Q: What does ωB97M-V/SMD//B3LYP-D4 give for the aqueous cleavage of the Si-N bond of Si(NH2)2F-NHSiH3 (a cluster model of silicon nitride) by HF2⁻ with NH4⁺ (3 further explicit waters, etchant at 1 mol/L, its parts already together, associative path) (remark: this method missed its lab check; probably overstates the barrier, as another protonated group would leave first; another path, with a much lower barrier, may be taken instead; ωB97M-V's Si-N barriers are far below those from measured etch rates)?
A: The contribution of the gas-phase electronic energy to Δ‡G at T = 25 °C is 68.3 kJ/mol, the solvation part of ΔG$_{act}$ (continuum model, T = 25 °C) is 1.2 kJ/mol, the zero-point energy contribution to the Gibbs free energy of activation at 25 °C is -8.2 kJ/mol, the thermal enthalpy contribution to ΔG‡ at 25 °C is 0.3 kJ/mol and the activation entropy term −TΔS‡ at 25 °C is -3.6 kJ/mol.

Q: What does transition-state theory on RPBE//r²SCAN+rVV10 give for the reaction SiH4(g) → SiH3* + H* (dissociative adsorption) at two neighbouring rebonded atoms at a step's foot (bare Ge and bare Ge) on H-covered Si(001)-(2×1) with rebonded SB step edges, apart from the reacting sites (slab model with a 4.73 nm² lateral cell) (remark: r2SCAN+rVV10 missed its lab check on barriers)?
A: The log10 of the reaction rate per free site in s⁻¹ from the gas at 1 Torr and 400 °C is 2.2, the log10 of the reaction rate per free site in s⁻¹ from the gas at 1 Torr and 600 °C is 2.5, the log10 of the reaction rate per free site in s⁻¹ from the gas at 1 Torr and 800 °C is 2.8 and the log10 of the reaction rate per free site in s⁻¹ from the gas at 1 Torr and 1000 °C is 2.9.

Q: What does PBEsol on HSE06 geometries give for interstitial H (charge +1; 3.0 Å into the amorphous SiO2 from the interface; nearest its centre are H at 0.0 Å, O at 1.0 Å and O at 1.8 Å) in a stack of SiO$_2$ on (110)-oriented Si$_{0.75}$Ge$_{0.25}$ strained to match the silicon lattice (remark: atoms' shifts narrowly missed their lab check; one small model of the interface)?
A: The initial-state shift in the 1s binding energy of one oxygen atom caused by the defect centered 3.3 Å away is 0.89 eV, the initial-state shift in the 2p binding energy of one silicon atom caused by the defect centered 3.3 Å away is 0.58 eV, the initial-state shift in the 1s binding energy of one oxygen atom caused by the defect centered 3.4 Å away is 1.07 eV and the initial-state shift in the 1s binding energy of one oxygen atom caused by the defect centered 3.5 Å away is 0.96 eV.

Task: estimate the DD-PBE0 on HSE06 geometries result for the point defect $\mathrm{C_{O}}$ in ordered Hf$_{0.5}$Zr$_{0.5}$O$_2$ (Pc) (polar orthorhombic phase, Hf and Zr in alternate (001) planes, charge +3, spin 1/2, on the O site with 2 Hf and 2 Zr at a mean 2.19 Å, about C1 symmetry, nucleus: Zr with 6 O at 2.06 to 2.19 Å and 1 C at 2.32 Å, 2.32 Å from the atom with the most spin).
Answer: C$_Q$(⁹¹Zr) 18.5 MHz and atomic spin population (Voronoi partitioning) 0.078 electrons

Q: What does scalar-relativistic CCSD(T) give for an isolated neutral K–Pt atom pair (state: lowest found, energy reference: free atoms) (remark: not checked against measurements)?
A: The interaction potential at an internuclear distance of 0.9 Å is 234.6 eV.

Task: estimate the harmonic transition-state theory on RPBE//rev-vdW-DF2 result for the surface step AlH$_2$(N(CH$_3$)$_2$)* → AlH(N(CH$_3$)$_2$)* + H* on the Al/Ir-terminated IrAl(110) surface (remark: a bond is so stretched that an adsorbate may be little more than its pieces).
Answer: log10 k$_{fwd}$ (s⁻¹) at 200 °C 12.5, log10 k$_{fwd}$ (s⁻¹) at 300 °C 12.7, log10 k$_{fwd}$ (s⁻¹) at 400 °C 12.8 and log10 of the reverse reaction rate per site in s⁻¹ at unit coverages and 300 °C 10.0

Task: estimate the r²SCAN+rVV10 result for a surface Hf atom (bonded to 6 O, and to S of the adsorbate; 3.3 Å below the adsorbate-free surface's top heavy atom) beside intact adsorbed H2S on a-HfO$_2$ functionalized with OH at 6.7 groups/nm² (coverage = 0.84/nm2) (remark: one small patch, and a learned potential made the glass).
Answer: shortest Hf–O bond 1.99 Å, Hf-O bond length (max) 2.26 Å and r(Hf_surf–S_ads) 3.04 Å

Task: estimate the a collision-limit estimate on r²SCAN-D4//PBE0-D3(BJ) result for the gas-phase reaction Fe(CO)4(NH3) → Fe(CO)4 + NH3 (remark: not checked against measurements; a ground state's spin is unsure).
Answer: log10 of an upper bound on the high-pressure rate constant in s⁻¹ at 200 °C 6.8, log10 of an upper bound on the high-pressure rate constant in s⁻¹ at 300 °C 8.9 and log10 of an upper bound on the high-pressure rate constant in s⁻¹ at 400 °C 10.3

Q: What does PBEsol ΔSCF on r²SCAN+rVV10 geometries give for an In atom (in C6H15InN; bonded to 2 C, and to 3 Cu of the surface) of reacted (3-dimethylaminopropyl)dimethylindium (split into C6H15InN (on Cu) and CH3 (on Cu)) on pristine copper (111) substrate (coverage = 1.14/nm2) (remark: not checked against measurements; other products may be lower)?
A: The core-level In 3d5/2 binding-energy shift (relative to In bonded to 3 C and N in gaseous InMe2(dmp), after adding the adsorbate-free surface's work function) is -0.51 eV.

Task: estimate the r²SCAN-D4//ωB97X-D3(BJ) result for the bimolecular oxidative-addition reaction between IrCl(CO)$_2$(g) and SiH$_2$Cl$_2$(g) producing Ir(SiH$_2$Cl)Cl$_2$(CO)$_2$(g) (remark: the same calculation in ωB97M-V missed its lab check on activation energies).
Answer: enthalpy barrier at 298 K with respect to the free reactants on the singlet potential energy surface -37.5 kJ/mol

Q: What does ωB97M-V give for the gas-phase reaction Ta(NEt)Et3 → Ta(NEt)HEt2 + C2H4 (remark: not checked against measurements; the saddle lies below the separated products)?
A: The one-step enthalpic barrier at 298 K is 111.6 kJ/mol, the one-step activation free energy at 298 K and 1 bar is 124 kJ/mol, the one-step activation free energy at 500 K and 1 bar is 130 kJ/mol, the one-step activation free energy at 700 K and 1 bar is 135 kJ/mol and the one-step entropy change on activation at 298 K and 1 bar is -41 J/(mol K).

Q: What does r²SCAN+rVV10 with PBEsol's Born charges and ε∞ give for rock-salt MgO with 1 Be for Mg in 16 formula units ((111) film clamped to the lattice of TiN, space group Cm, pseudocubic axes a ≤ b ≤ c, single domain at 0 K and fixed strain) (remark: not checked against measurements; r2SCAN+rVV10 misses the rise in permittivity seen in real (Be,Mg)O films)?
A: The out-of-plane differential permittivity averaged over fields from −1 to +1 MV/cm is 10.0, the P(1 MV/cm) − P(0) along the film normal is 0.80 μC/cm² and the stored energy density U (E = 1 MV/cm, out of plane) is 0.40 J/cm³.

Task: estimate the HSE06 on r²SCAN geometries result for an In atom (bonded to 5 O; to 6 O without the defect; 2.43 Å from the defect) at an O vacancy (charge +2; the missing O was bonded to 2 In and 2 Zn; nearest metals Zn at 2.2 Å, In at 2.4 Å, In at 2.4 Å, Ga at 3.0 Å and Zn at 3.5 Å) in am-InGaZnO$_4$ (remark: such values missed their lab check, which had only other elements; a learned potential made the glass; includes a lasting rearrangement of the glass).
Answer: ¹¹⁵In quadrupolar coupling constant C_Q 171 MHz

Q: What does DFT-r2SCAN give for HfNiP (Pnma) (r2SCAN-relaxed structure, b < a < c)?
A: The Sharvin conductance per unit area through the (001) plane is 0.338 ×10¹⁵ S/m², the Sharvin conductance per unit area through the (100) plane is 0.436 ×10¹⁵ S/m², the Sharvin conductance per unit area through the (010) plane is 0.296 ×10¹⁵ S/m², the Sharvin conductance per unit area through the (110) plane is 0.336 ×10¹⁵ S/m², the Sharvin conductance per unit area through the (101) plane is 0.409 ×10¹⁵ S/m² and the Sharvin conductance per unit area through the (011) plane is 0.310 ×10¹⁵ S/m².

Q: What does one-shot HSE06 on r²SCAN+rVV10 orbitals and geometries give for an isolated slab with 5 metal-atom layers built from bulk P21/c ZrO$_2$ in the (111) orientation (H$_2$O uptake: 1 per 49 Å² per face) (remark: not checked against measurements; sensitive to the arrangement of H; the k-mesh can miss a band edge)?
A: The electron affinity (EA) based on the bulk conduction band edge, averaged over the top and bottom surfaces is 2.47 eV.

Task: estimate the rev-vdW-DF2//r²SCAN+rVV10 result for the reaction SiH4(g) + H* → SiH3* + H2(g) (exchange with a surface group; the molecule's H atom bonds to the surface group's H atom, and the rest of the molecule stays on the surface) at a surface N atom on hydrogen-terminated GaN(000$\bar{1}$) surface (H adatoms at 0.75 per surface atom, 1.05 nm² cell) (remark: not checked against measurements).
Answer: E$_a$ from the adsorbed state 0.72 eV, apparent barrier referenced to separated reactants 0.39 eV, E$_a$,rev (from adsorbed products) 0.75 eV and effective energy barrier including the desorption step (largest climb from any state to any later state) 0.72 eV